Simulation summary

| Compound | Space group | Case | Method | Remark | Result |
|---|---|---|---|---|---|
| SrCu(SO4)2 | P-1 | - | r²SCAN | - | mean onsite force constant of the strontium atoms 66 N/m; mean onsite force constant of the copper atoms 176 N/m; mean onsite force constant of the sulfur atoms 1216 N/m; mean onsite force constant of the oxygen atoms 360 N/m |
| CuTbB<sub>5</sub>O<sub>10</sub> | Ibam | temp. 300 K | r²SCAN | - | phonon thermal conductivity (κ<sub>ph</sub>) 5.1 W m-1 K-1; lattice thermal conductivity κ<sub>l</sub> in the absence of isotopic disorder 5.2 W m-1 K-1; lattice thermal conductivity at a grain size of 100 nm 4.1 W m-1 K-1; lattice thermal diffusivity 2.2 mm²/s; C<sub>V</sub> per unit volume 2.38 MJ/(m³ K); mode-heat-capacity-weighted average anharmonic linewidth as a percentage of frequency 1.8 |
| AgGeO<sub>5</sub>As | C2/c | temp. 300 K | r²SCAN | - | κ<sub>L</sub> along a in a single 100 nm grain 2.7 W m-1 K-1; lattice thermal conductivity κ<sub>L</sub> of an individual 100 nm crystallite along the b axis 2.5 W m-1 K-1; intragrain lattice thermal conductivity along c for a grain size of 100 nm 3.0 W m-1 K-1 |
| NaTiO<sub>5</sub>As | P2<sub>1</sub>/c | - | r²SCAN | - | Na-projected mean phonon frequency 171 1/cm; Ti-projected mean phonon frequency 315 1/cm; As-projected mean phonon frequency 333 1/cm; O-projected mean phonon frequency 457 1/cm |
| tetragonal AcO2SeY | P4mm | T = 300 K | r²SCAN | - | v<sub>median</sub> of heat carriers along the axis of smallest κ 1.8 km s⁻¹; median lifetime of heat-carrying phonons along the direction of lowest thermal conductivity 66 ps |
| WHfMgO<sub>6</sub> | P4<sub>2</sub>nm | p-type carriers | r2SCAN with spin–orbit coupling | - | max. power factor/τ (T = 300 K) 6.0 ×10¹⁰ W/(m K² s); max. power factor/τ (T = 600 K) 15 ×10¹⁰ W/(m K² s); max. power factor/τ (T = 900 K) 24 ×10¹⁰ W/(m K² s) |
| Sc<sub>4</sub>Cu<sub>3</sub>Ba<sub>3</sub>O<sub>12</sub> | I4/mcm | temp. 300 K | r²SCAN | - | κ<sub>L</sub> along a in a single 100 nm grain 1.7 W m-1 K-1; lattice thermal conductivity κ<sub>L</sub> of an individual 100 nm crystallite along the b axis 1.7 W m-1 K-1; intragrain lattice thermal conductivity along c for a grain size of 100 nm 2.4 W m-1 K-1 |
| BiBa<sub>4</sub>PO | I4mm | electrons as charge carriers | r2SCAN with spin–orbit coupling | The undoped crystal's own electrons and holes change the coefficient by 10 μV/K or more up to 10¹⁸ per cm³ at 600 K and up to 10¹⁹ at 900 K, and the second set's often at heavier doping and lower temperature too. Those values hang on the gap, and on giving electrons and holes the same relaxation time. r2SCAN usually makes a gap too narrow. HSE06 gives these bands a gap of 0.69 eV | 900 K Seebeck coefficient when doped to 1e+18 carriers per cubic centimeter -164 μV K⁻¹; 900 K Seebeck coefficient when doped to 1e+19 carriers per cubic centimeter -304 μV K⁻¹; 900 K Seebeck coefficient when doped to 1e+20 carriers per cubic centimeter -158 μV K⁻¹; 900 K Seebeck coefficient when doped to 1e+21 carriers per cubic centimeter -83 μV K⁻¹ |